Calculated properties

Pd2Al3 [P-3m1], 0.2 at.% excess Pd / r2SCAN + transition-state theory with r2SCAN vibrations (remark: this method missed its lab check on diffusion in compounds; a lower path may exist) / Ea of Al net-transport diffusivity (not tracer) at 300 °C, ∥ c: 1.60 eV / log₁₀ of the c-axis Al diffusivity for net mass transport (not the tracer diffusivity) in cm²/s at 100 °C: -20.8 / log₁₀ of the c-axis Al diffusivity for net mass transport (not the tracer diffusivity) in cm²/s at 300 °C: -13.2 / log₁₀ of the c-axis Al diffusivity for net mass transport (not the tracer diffusivity) in cm²/s at 400 °C: -11.2 / frequency factor D0 for net transport of aluminum along c, as distinct from tracer diffusion: 6 cm²/s / activation volume for net-transport (non-tracer) diffusion of Al along the c axis: -0.92 atomic volumes
Al2Ti [Cmmm], stoichiometric crystal, with the a axis shorter than b / RPBE + transition-state theory with r2SCAN vibrations (remark: the same calculation in r2SCAN missed its lab check on diffusion in compounds; a lower path may exist) / Arrhenius activation energy of the a-axis net-transport diffusion coefficient (not the tracer one) of Al at 300 °C: 2.57 eV / log10 of the mass-transport (non-tracer) diffusion coefficient of Al along the a axis in cm²/s at 100 °C: -36.2 / log10 of the mass-transport (non-tracer) diffusion coefficient of Al along the a axis in cm²/s at 300 °C: -24.1 / log10 of the mass-transport (non-tracer) diffusion coefficient of Al along the a axis in cm²/s at 400 °C: -20.7